| Formula | Symmetry | Method | Computed E_g (freestanding monolayer) [eV] |
|---|---|---|---|
| alpha-SnS | #62 | rev-vdW-DF2 | 1.48 |